{"formula": "interphase-boundary diffusion of Cu along coincidence-matched Rh(111)/β-Si3N4(0001)", "case": "25:3 surface unit cells, twist angle 30°, in-plane strain in Si3N4 of 2% and 2%", "xc": "DFT-PBEsol", "remark": "the same calculation in r2SCAN missed its lab check; an idealized interface", "relative energy of substitutional Cu, referenced to the most stable Cu state there [eV]": 0.00, "ΔE(Cu_Rh–V_Rh) vs. the lowest-energy Cu configuration there [eV]": 0.76, "relative energy of the Cu interstitial or interstitialcy, referenced to the most stable Cu state there [eV]": 0.95}
{"formula": "bulk diffusion of Cu in fcc Ir", "xc": "DFT-r2SCAN", "remark": "this method missed its lab check", "relative energy of substitutional Cu, referenced to the most stable Cu state there [eV]": 0.00, "ΔE(Cu_Ir–V_Ir) vs. the lowest-energy Cu configuration there [eV]": 1.66}
{"formula": "Cu diffusion in the Rh bulk", "xc": "RPBE", "remark": "the same calculation in r2SCAN missed its lab check", "relative energy of substitutional Cu, referenced to the most stable Cu state there [eV]": 0.00, "ΔE(Cu_Rh–V_Rh) vs. the lowest-energy Cu configuration there [eV]": 1.67}
{"formula": "Cu diffusion along the coincidence interface of Ru(0001) with Ti(0001)", "case": "matched at 16:13 surface cells, rotated by 13.9°, Ti strained by 2.2% and 2.2%", "xc": "RPBE", "remark": "the same calculation in r2SCAN missed its lab check; an idealized interface", "relative energy of substitutional Cu, referenced to the most stable Cu state there [eV]": 0.00}